Task: estimate the rVV10 result for C6H8O2 (C2/c) (at 2 GPa).
Answer: lowest optical phonon at the zone centre (negative if imaginary) 52.88 cm⁻¹

Q: What does PBEsol give for NbCo2Al3 (P4/mmm)?
A: The lowest optical phonon at the zone centre (negative if imaginary) is 137.6 cm⁻¹.

Q: What does PBEsol give for SrSi4O9 (C2)?
A: The lowest optical phonon at the zone centre (negative if imaginary) is 67.16 cm⁻¹, the mean electronic relative permittivity is 3.060 and the long-wavelength refractive index (mean over directions) is 1.749.

Task: estimate the PBEsol result for MgS4SeZn4 (No. 44).
Answer: lowest optical phonon at the zone centre (negative if imaginary) 48.69 cm⁻¹

Q: What does PET-OMat-S (machine-learned potential) give for Mn4GeTe5 (R-3m) (remark: not the ground state)?
A: The lowest optical phonon at the zone centre (negative if imaginary) is 35.39 cm⁻¹.

Q: What does PET-MAD-S 1.6 (machine-learned potential) give for IrMo3Ta4 (No. 47)?
A: The lowest optical phonon at the zone centre (negative if imaginary) is 79.82 cm⁻¹.

Q: What does PBEsol give for Mo2RhCo (P4/mmm)?
A: The lowest optical phonon at the zone centre (negative if imaginary) is 140.3 cm⁻¹.

Task: estimate the PBEsol result for LaMn3O4 (No. 223).
Answer: lowest optical phonon at the zone centre (negative if imaginary) 129.4 cm⁻¹

Task: estimate the PET-OMat-S (machine-learned potential) result for C4WZr4 (No. 87).
Answer: lowest optical phonon at the zone centre (negative if imaginary) 138.6 cm⁻¹

Q: What does MACE-MPA-0 (machine-learned potential) give for MoNiRu2 (No. 123)?
A: The lowest optical phonon at the zone centre (negative if imaginary) is 92.87 cm⁻¹.

Q: What does HSE06 give for HfMn2P2 (No. 139)?
A: The lowest optical phonon at the zone centre (negative if imaginary) is 120.3 cm⁻¹.

Q: What does PET-OMat-S (machine-learned potential) give for NiRh2 (No. 164)?
A: The lowest optical phonon at the zone centre (negative if imaginary) is 107.8 cm⁻¹.